Calculated properties

At the r2SCAN+rVV10 level, orthorhombic K2ZnSe2 (#72) shows a total magnetic moment per atom of 0.0 μB per atom. According to r²SCAN, cubic VMn2Zn (#225) has a formation enthalpy of -0.2 eV/atom. At the r²SCAN level, MgAl2TiO6 (R3) shows a bulk elastic modulus of 221 GPa. At the r2SCAN+rVV10 level, RhBiPo (P213) shows a G of 52 GPa and an E of 133 GPa. According to GGA-PBE, orthorhombic TiNbCSe (#62) has a formation enthalpy of -0.9 eV/atom. At the a test of r2SCAN's magnetic order (no splitting calculated) level, tetragonal Li2CrVO4 (#91) shows a mean AM spin splitting at the HSE06 level of 0.000 eV. According to r2SCAN+U fit to orders, mean field, trigonal cobaltous fluoride (#164) (transition: Curie) has a mean-field Curie temperature from energy mapping of 65 K. According to r2SCAN+rVV10, tetragonal USbS (#139) has a formation enthalpy of -1.3 eV/atom. At the r²SCAN level, L12 Pt3Ga shows a bulk elastic modulus of 240 GPa. According to HSE06+D3, SrPbI2F2 (P4/nmm) has a calculated VBM–CBM gap of 3.0 eV. According to r²SCAN, cubic RaSrCrTaO6 (#216) has a calculated Eg^dir of 2.50 eV. At the r²SCAN level, VW2MoB6 (Amm2) shows a bulk elastic modulus of 329 GPa. At the r²SCAN level, UAu2Al2 (P4/nmm) shows an atomic volume of 20 Å³ per atom. According to HSE06, rhombohedral NaLi4NBr2 (#166) has a calculated Eg^dir of 2.51 eV. At the r2SCAN+U level, Mn2VO5 (P-1) shows an atomic volume of 11 Å³ per atom. According to r²SCAN, orthorhombic PtSc2TcO6 (#65) has a crystallographic density Dx of 6.89 g/cc, an energy above the lowest-energy combination of other phases of 289 meV per atom and an E_coh of 5.95 eV/atom.